{"formula": "UPSe", "sg": "P4/nmm", "xc": "SevenNet-l3i5 (machine-learned potential)", "formation energy [eV/atom]": -0.98}
{"formula": "TiW4", "sg": "I4/m", "xc": "PET-OMat-S (machine-learned potential)", "formation energy [eV/atom]": -0.08}